Calculations on a P$_{\mathrm{Se}}^{0}$ center (site 2 of 2) in Y$_6$GeP$_2$Se$_3$ (No. 2) (36 atoms per supercell, pure elements as reference) with PBEsol (remark: doubtful: it relaxed to a cell whose proportions differ from the given one's by over 8%) yield a formation enthalpy of 0.55 eV.
Calculations on a neutral Mg vacancy defect in Mg-La-Au-Zn compound MgLaAu4Zn2 (#166) (32-atom cell, chemical potentials of the pure elements) with r²SCAN+SOC (remark: doubtful: it includes the strain energy of another functional's geometry) yield a formation enthalpy of 1.33 eV.
With SevenNet-l3i5 (machine-learned potential), we obtain for a V$_{\mathrm{F}}^{0}$ center in SrRhF$_6$ (No. 166) (24 atoms per supercell, pure elements as reference) a formation enthalpy of 2.48 eV.
With PBEsol, we obtain for a V$_{\mathrm{Ag}}^{0}$ center in RbAg$_3$Te$_2$ (No. 164) (36 atoms per supercell, pure elements as reference) a formation enthalpy of 0.97 eV.
With PBEsol, we obtain for a V$_{\mathrm{Ir}}^{0}$ center (13-fold site) in Ir$_3$Ge (No. 140) (Ir-rich case, periodic cell with 32 atoms) a formation enthalpy of 1.51 eV.
With MS0, we obtain for neutral interstitial S in niobium molybdenum rhenium sulfide NbMo2ReS8 (#44) (24-atom cell, chemical potentials of the pure elements) (remark: doubtful: it includes the strain energy of another functional's geometry) a formation enthalpy of 3.02 eV.
Calculations on a Fe$_{\mathrm{Al}}^{0}$ center (site 2 of 2) in Sc$_{12}$FeAl$_3$ (No. 123) (32 atoms per supercell, pure elements as reference) with PET-OMat-S (machine-learned potential) yield a formation enthalpy of 1.76 eV.
Calculations on a neutral C interstitial in MnCo5Al4 (P4/mmm) (40-atom cell, from the pure elements) with r²SCAN+rVV10 (remark: doubtful: it includes the strain energy of another functional's geometry) yield a formation enthalpy of 1.68 eV.
Calculations on a V$_{\mathrm{C}}^{0}$ center in Zr$_4$ZnC$_2$Bi (No. 187) (32 atoms per supercell, pure elements as reference) with PBEsol yield a formation enthalpy of 2.78 eV.
With r2SCAN, we obtain for a B$_{\mathrm{i}}^{0}$ center in CaFe$_4$Al$_8$ (No. 12) (26 atoms per supercell, pure elements as reference) (remark: doubtful: it includes the strain energy of another functional's geometry) a formation enthalpy of 1.87 eV.
With vdW-DF-cx, we obtain for a neutral Cu vacancy (next to 1 Cu and 4 S) in Ba2LaCu5S6 (C2/m) (42-atom cell, from the pure elements) (remark: doubtful: it includes the strain energy of another functional's geometry) a formation enthalpy of 0.24 eV.
Calculations on a neutral Si vacancy (4-fold site) in Pt2GeSi2 (P-1) (30-atom cell, from the pure elements) with r²SCAN+D3(BJ) (remark: doubtful: it includes the strain energy of another functional's geometry) yield a formation enthalpy of 2.15 eV.